[r2SCAN] YCo2Si2 in I4/mmm: volume = 14.4 Å³ per atom
[r2SCAN+rVV10] strontium(0001) on top of Pd5B2(100): shortest distance across = 2.75 Å